Computed values

compound  symmetry  case  theory  remark  result  experiment
ordered Sc0.125Ga0.125Al0.75N  #12  neutral vacancy on the aluminum sublattice (site 2 of 3), 48 atoms per supercell  DFT-PBEsol  doubtful  total magnetization of the cell 1.039 μB  -
AlGaO3  #161  -  DFT-PBEsol  -  volume per atom 9 Å³/atom  -
ordered Ag5PS4I1.5Cl0.5  #8  -  DFT-PBE  doubtful  hole conductivity effective mass (directional harmonic mean) 1.637 m_0  -
CdZn3SSe3  R3m  neutral Cd vacancy, 32-atom cell  PBE+D4  doubtful: the moment doesn't fit the electron count, so bands are partly filled on this k-mesh  calculated width of the largest electronic gap close to EF 1.387 eV; calculated highest occupied to lowest unoccupied eigenvalue gap 0.000 eV  -
BiSbSeTe2  #160  atomically thin sheet, 3L  DFT (LDA)  doubtful  electron affinity (EA) 4.6 eV  -
Pt4MoZrSi6  #6  neutral vacancy on the platinum sublattice (site 1 of 4), pure-element reservoirs, 24-atom supercell  DFT-PBEsol  -  ΔEf 3.0 eV  -
NbTaN  #129  (100) facet, t_film = 6.3 Å  DFT-PBE  -  surface energy per unit area 2.4 J/m²  -
ordered Si0.5Ge0.5  #156  neutral native silicon interstitial, 36 atoms per supercell  DFT (LDA)  -  calculated highest occupied to lowest unoccupied eigenvalue gap 0.000 eV  -
ordered Ba0.5Sr0.5F2  #166  (11-20) facet, t_film = 6.5 Å  DFT-PBEsol  -  surface energy per unit area 0.6 J/m²  -
hcp yttrium  #194  (11-20) facet, t_film = 5.4 Å  DFT (LDA)  -  density of states within about 0.2 eV of the Fermi energy 2.081 states/eV per atom  -
HfSnO3  #148  atomically thin sheet, thickness 1 layer  MACE-MPA-0 (machine-learned potential)  doubtful: it includes the strain energy of another functional's geometry  formation energy from the elements -2.7 eV atom⁻¹  -
Nb5Hf3N8  #25  neutral vacancy on the nitrogen sublattice (site 3 of 4), 32 atoms per supercell  DFT-r2SCAN  -  density of states within about 0.4 eV of the Fermi energy 0.312 states/eV per atom  -
AlCl3 (aluminium chloride)  -  atomically thin sheet  DFT-PBE  -  electron affinity (EA) 2.5 eV  -
hexagonal La2O3  P-3m1  (0001) surface, 6.2 Å film  DFT-PBE  -  electron affinity (EA) 1.8 eV  La2O3 (P-3m1): electron affinity = 1.9 eV
ordered Na0.5Li0.5Ta0.5Nb0.5O3  #146  -  SevenNet-l3i5 (machine-learned potential)  -  volume per atom 12 Å³/atom  -
Ga2FeTe4  #111  neutral vacancy on the gallium sublattice, pure-element reservoirs, 28-atom supercell  PET-OMat-S (machine-learned potential)  not the ground state  ΔEf 1.4 eV  -
HgCdBeSe3  #156  -  DFT (LDA)  doubtful: it includes the strain energy of another functional's geometry  formation energy from the elements -0.4 eV atom⁻¹  -
TiSe  P63/mmc  (10-10) surface, 11.6 Å film  SevenNet-l3i5 (machine-learned potential)  -  surface energy per unit area 0.5 J/m²  -
ordered Sn0.75Si0.25  #122  (110) facet, t_film = 5.6 Å  DFT-PBEsol  -  surface energy per unit area 0.4 J/m²  -
Cd2MgO3  #164  -  PET-OMat-S (machine-learned potential)  -  volume per atom 12 Å³/atom  -
Mo2W  #69  (010) facet, t_film = 8.9 Å  DFT-PBEsol  -  surface energy per unit area 3.3 J/m²  -
willemite-II silicon nitride  #220  neutral vacancy on the silicon sublattice, 28 atoms per supercell  DFT-PBE  -  mean outward displacement of first-shell atoms from the defect site 0.135 Å; max. displacement of host atoms 0.163 Å  -
ZrHf2S6  #148  atomically thin sheet, thickness 1 layer  HSE06@PBE  -  ionization potential (IP) 6.9 eV  -
SiO2 (silica)  -  (0001) thin film, ~7 Å thick, outermost O replaced by S  PBE+D3(BJ)  -  electron affinity (EA) 4.2 eV  -